Calculated properties

formula; symmetry; system; theory; N(E) within ~0.4 eV of EF [states/eV per atom]
Au₄In₇Sb; Amm2; P = 2 GPa; LDA; 0.307